Simulation summary

| Formula | Space group | System | Method | Calculated energy band gap [eV] |
|---|---|---|---|---|
| CaPPd2Si | #107 | +0.5% axial strain in the [100] direction | PBEsol | 0.00 |
| CuLu3O6 | #2 | - | WC | 0.32 |
| lead oxalate | #15 | - | sX-LDA | 4.07 |
| Co2Hf4NiPt | #6 | under 20 GPa | HSE06 | 0.00 |